hcp Au in P6_3/mmc, No. 194, +1% strain along [11-20], no Poisson relaxation
functional: PBEsol
remark: doubtful: the k-mesh, or the interpolation on it, may be too coarse
energy relative to the unstrained cell: 1.305 meV/atom
uniaxial stress, positive in tension: 2.409 GPa

Ba2CdTeO6 in R-3, No. 148, +2.4% (0001) biaxial strain
functional: SevenNet-0+D3(BJ) (machine-learned potential)
energy relative to the unstrained cell: 9.255 meV/atom
mean in-plane stress, positive in tension: 4.091 GPa

zincblende ZnO, [110] axis strained uniaxially by -2.4%
functional: CHGNet 0.3.0 (machine-learned potential)
energy relative to the unstrained cell: 2.100 meV/atom
uniaxial stress, positive in tension: -2.219 GPa

Li4OBr2 in I4/mmm, No. 139, [110] axis strained uniaxially by +2.25%
functional: LAK
energy relative to the unstrained cell: 1.424 meV/atom
uniaxial stress, positive in tension: 1.338 GPa

B3 BeTe, +1% strain along [001], no Poisson relaxation
functional: vdW-DF3-opt2
energy relative to the unstrained cell: 0.317 meV/atom
uniaxial stress, positive in tension: 1.000 GPa

BaTa2O6 in P-31m, No. 162, +1.5% (11-20) biaxial strain
functional: r2SCAN
energy relative to the unstrained cell: 2.882 meV/atom
mean in-plane stress, positive in tension: 1.951 GPa

PbSe2 in I4/mcm, No. 140, ε_biax = +1.5% in the (001) plane, all other strains zero
functional: PET-MAD-S 1.6 (machine-learned potential)
energy relative to the unstrained cell: 4.211 meV/atom
mean in-plane stress, positive in tension: 1.588 GPa

zincblende SnGe, +1.5% (001) biaxial strain
functional: HSE06
energy relative to the unstrained cell: 3.708 meV/atom
mean in-plane stress, positive in tension: 1.374 GPa

AgSnGaF6 in P3, No. 143, -1.5% (0001) biaxial strain
functional: BEEF-vdW
energy relative to the unstrained cell: 2.203 meV/atom
mean in-plane stress, positive in tension: -1.173 GPa

Hf2ZrSnSe8 in P3m1, No. 156, shear strain of +2.4% between the [11-20] and [0001] directions
functional: PET-OMat-S+D3(BJ) (machine-learned potential)
energy relative to the unstrained cell: 0.621 meV/atom
shear stress: 0.337 GPa

Sr2Bi2O7 in Imma, -2.4% uniaxial strain along [001]
functional: r2SCAN+D3(BJ)+SOC
energy relative to the unstrained cell: 4.604 meV/atom
uniaxial stress, positive in tension: -4.120 GPa

Tl2ZrCl4IBr in Cm, +4.5% biaxial strain in the (001) plane
functional: PBEsol
energy relative to the unstrained cell: 8.165 meV/atom
mean in-plane stress, positive in tension: 0.829 GPa

hexagonal diamond Si in P6_3/mmc, No. 194, +1.5% (10-10) biaxial strain
functional: GFN1-xTB (tight binding)
energy relative to the unstrained cell: 5.151 meV/atom
mean in-plane stress, positive in tension: 2.429 GPa

Sb2Se2Te in R-3m, -1% uniaxial strain along [0001]
functional: PET-OMat-S+D3(BJ) (machine-learned potential)
energy relative to the unstrained cell: 0.261 meV/atom
uniaxial stress, positive in tension: -0.231 GPa

HgCd3O4 in Pmmm, No. 47, [010] axis strained uniaxially by +1.5%
functional: PBEsol
energy relative to the unstrained cell: 0.740 meV/atom
uniaxial stress, positive in tension: 1.203 GPa

BiTeS in C2/m, No. 12, [010] axis strained uniaxially by +1.2%
functional: PBEsol
energy relative to the unstrained cell: 0.533 meV/atom
uniaxial stress, positive in tension: 0.468 GPa